Computed values

Crystal; Space group; Theory; Remark; Magnetic moment [Bohr magnetons per atom]
TbAl; Pbcm, orthorhombic; r2SCAN meta-GGA; 4f moments left out; 0.00
PrCo2In; Pmma, orthorhombic; r2SCAN meta-GGA; "4f moments left out; the magnetic order is undecided"; 0.93
KAgBr2; P2/m, monoclinic; r²SCAN+rVV10; -; 0.00
CuCr2O7; P-1; r²SCAN+U; the magnetic order is undecided; 0.10
CsPaO3; Pm-3m, cubic; r²SCAN+rVV10; -; 0.00
γ-zinc chloride; -; rev-vdW-DF2; -; 0.00
Zr4AuN2; I4/mmm, tetragonal; r2SCAN meta-GGA; -; 0.00
La3AsS3; R3c, rhombohedral; r2SCAN meta-GGA; -; 0.00